1. 1L WSe2/HfSiS: r2SCAN+rVV10 unrelaxed work of separation 0.303 J/m², spacing 3.427 Å, work function of the contact 4.696 eV, change of vacuum level on adding the sheet 0.033 eV
2. 1L α-In2Se3 (octahedral In down)/V(110): r2SCAN+rVV10 (remark: the sheet didn't stay whole) unrelaxed work of separation 5.618 J/m², spacing 1.872 Å, work function of the contact 4.947 eV, change of vacuum level on adding the sheet -0.489 eV
3. monolayer SnSe on TiS2: r2SCAN+rVV10 unrelaxed work of separation 0.405 J/m², spacing 3.057 Å, work function of the contact 5.912 eV, change of vacuum level on adding the sheet -1.036 eV
4. 1L GeS/Mo(111): r2SCAN+rVV10 (remark: the sheet didn't stay whole) unrelaxed work of separation 4.809 J/m², spacing 1.373 Å, work function of the contact 4.003 eV, change of vacuum level on adding the sheet 0.730 eV